Computed values

tetragonal MnTl2GeTe4 in I-42m | r²SCAN+rVV10 | rms vibrational amplitude of thallium along a single axis at T = 298 K 0.201 Å | rms vibrational amplitude of manganese along a single axis at T = 298 K 0.157 Å | rms vibrational amplitude of germanium along a single axis at T = 298 K 0.126 Å | rms vibrational amplitude of tellurium along a single axis at T = 298 K 0.135 Å
monazite-type lanthanum arsenate in P21/c | DFT (r2SCAN) | rms vibrational amplitude of lanthanum along a single axis at T = 298 K 0.075 Å | rms vibrational amplitude of arsenic along a single axis at T = 298 K 0.070 Å | rms vibrational amplitude of oxygen along a single axis at T = 298 K 0.102 Å
orthorhombic yttrium(III) telluride in Fddd | r²SCAN+rVV10 | rms vibrational amplitude of yttrium along a single axis at T = 298 K 0.103 Å | rms vibrational amplitude of tellurium along a single axis at T = 298 K 0.104 Å
CuMg2V2O8 in P21/c | DFT (r2SCAN) | rms vibrational amplitude of copper along a single axis at T = 298 K 0.078 Å | rms vibrational amplitude of magnesium along a single axis at T = 298 K 0.078 Å | rms vibrational amplitude of vanadium along a single axis at T = 298 K 0.065 Å | rms vibrational amplitude of oxygen along a single axis at T = 298 K 0.082 Å
orthorhombic CrCaO3 in Pnma | r²SCAN+U | rms vibrational amplitude of calcium along a single axis at T = 298 K 0.078 Å | rms vibrational amplitude of chromium along a single axis at T = 298 K 0.057 Å | rms vibrational amplitude of oxygen along a single axis at T = 298 K 0.074 Å
rhombohedral ULu6O12 in R-3 | DFT (r2SCAN) | rms vibrational amplitude of lutetium along a single axis at T = 298 K 0.067 Å | rms vibrational amplitude of uranium along a single axis at T = 298 K 0.054 Å | rms vibrational amplitude of oxygen along a single axis at T = 298 K 0.083 Å
tetragonal AuAgCs2Cl6 in I4/mmm | r²SCAN+rVV10 | rms vibrational amplitude of cesium along a single axis at T = 298 K 0.165 Å | rms vibrational amplitude of silver along a single axis at T = 298 K 0.126 Å | rms vibrational amplitude of gold along a single axis at T = 298 K 0.115 Å | rms vibrational amplitude of chlorine along a single axis at T = 298 K 0.161 Å
BaFe4O7 in P63/m | r²SCAN+U | rms vibrational amplitude of barium along a single axis at T = 298 K 0.092 Å | rms vibrational amplitude of iron along a single axis at T = 298 K 0.069 Å | rms vibrational amplitude of oxygen along a single axis at T = 298 K 0.086 Å
Zr5CSb3 in P63/mcm | DFT (r2SCAN) | rms vibrational amplitude of zirconium along a single axis at T = 298 K 0.072 Å | rms vibrational amplitude of carbon along a single axis at T = 298 K 0.076 Å | rms vibrational amplitude of antimony along a single axis at T = 298 K 0.070 Å
Ti2Ge3Si in C2221 | DFT (r2SCAN) | rms vibrational amplitude of titanium along a single axis at T = 298 K 0.062 Å | rms vibrational amplitude of germanium along a single axis at T = 298 K 0.073 Å | rms vibrational amplitude of silicon along a single axis at T = 298 K 0.078 Å
parakeldyshite (ZrNa2Si2O7) | DFT (r2SCAN) | rms vibrational amplitude of sodium along a single axis at T = 298 K 0.133 Å | rms vibrational amplitude of zirconium along a single axis at T = 298 K 0.066 Å | rms vibrational amplitude of silicon along a single axis at T = 298 K 0.068 Å | rms vibrational amplitude of oxygen along a single axis at T = 298 K 0.095 Å
hexagonal Sb2Te in P-3m1 | r²SCAN+rVV10 | rms vibrational amplitude of antimony along a single axis at T = 298 K 0.118 Å | rms vibrational amplitude of tellurium along a single axis at T = 298 K 0.105 Å
orthorhombic Co2La2O5 in Pnma | r²SCAN+U | rms vibrational amplitude of lanthanum along a single axis at T = 298 K 0.098 Å | rms vibrational amplitude of cobalt along a single axis at T = 298 K 0.089 Å | rms vibrational amplitude of oxygen along a single axis at T = 298 K 0.108 Å
orthorhombic dithorium oxide phosphate in Cmce | DFT (r2SCAN) | rms vibrational amplitude of thorium along a single axis at T = 298 K 0.070 Å | rms vibrational amplitude of phosphorus along a single axis at T = 298 K 0.075 Å | rms vibrational amplitude of oxygen along a single axis at T = 298 K 0.116 Å
VO(PO4) in P4/n | r²SCAN+rVV10 | rms vibrational amplitude of vanadium along a single axis at T = 298 K 0.073 Å | rms vibrational amplitude of phosphorus along a single axis at T = 298 K 0.074 Å | rms vibrational amplitude of oxygen along a single axis at T = 298 K 0.097 Å
hexagonal Mn2Ge in P63/mmc | DFT (r2SCAN) | rms vibrational amplitude of manganese along a single axis at T = 298 K 0.093 Å | rms vibrational amplitude of germanium along a single axis at T = 298 K 0.089 Å
tetragonal Ga5CoYb in P4/mmm | DFT (r2SCAN) | rms vibrational amplitude of ytterbium along a single axis at T = 298 K 0.066 Å | rms vibrational amplitude of cobalt along a single axis at T = 298 K 0.071 Å | rms vibrational amplitude of gallium along a single axis at T = 298 K 0.089 Å
tetragonal NbTaCu6Te8 in P-4m2 | r²SCAN+rVV10 | rms vibrational amplitude of copper along a single axis at T = 298 K 0.115 Å | rms vibrational amplitude of tantalum along a single axis at T = 298 K 0.084 Å | rms vibrational amplitude of niobium along a single axis at T = 298 K 0.083 Å | rms vibrational amplitude of tellurium along a single axis at T = 298 K 0.101 Å
tavorite-type lithium iron fluorosulfate | r²SCAN+U | rms vibrational amplitude of lithium along a single axis at T = 298 K 0.143 Å | rms vibrational amplitude of iron along a single axis at T = 298 K 0.100 Å | rms vibrational amplitude of sulfur along a single axis at T = 298 K 0.096 Å | rms vibrational amplitude of oxygen along a single axis at T = 298 K 0.125 Å | rms vibrational amplitude of fluorine along a single axis at T = 298 K 0.118 Å
Li2TaO3 in Fddd | DFT (r2SCAN) | rms vibrational amplitude of lithium along a single axis at T = 298 K 0.145 Å | rms vibrational amplitude of tantalum along a single axis at T = 298 K 0.058 Å | rms vibrational amplitude of oxygen along a single axis at T = 298 K 0.078 Å
Nd3CuSiS7 in P63 | DFT (r2SCAN) | rms vibrational amplitude of neodymium along a single axis at T = 298 K 0.083 Å | rms vibrational amplitude of copper along a single axis at T = 298 K 0.105 Å | rms vibrational amplitude of silicon along a single axis at T = 298 K 0.080 Å | rms vibrational amplitude of sulfur along a single axis at T = 298 K 0.087 Å
orthorhombic tritin tetroxide in Pbam | DFT (r2SCAN) | rms vibrational amplitude of tin along a single axis at T = 298 K 0.094 Å | rms vibrational amplitude of oxygen along a single axis at T = 298 K 0.101 Å
2H-silver gallium oxide | DFT (r2SCAN) | rms vibrational amplitude of silver along a single axis at T = 298 K 0.088 Å | rms vibrational amplitude of gallium along a single axis at T = 298 K 0.066 Å | rms vibrational amplitude of oxygen along a single axis at T = 298 K 0.072 Å
tetragonal europium orthovanadate in I41/a | DFT (r2SCAN) | rms vibrational amplitude of europium along a single axis at T = 298 K 0.069 Å | rms vibrational amplitude of vanadium along a single axis at T = 298 K 0.065 Å | rms vibrational amplitude of oxygen along a single axis at T = 298 K 0.087 Å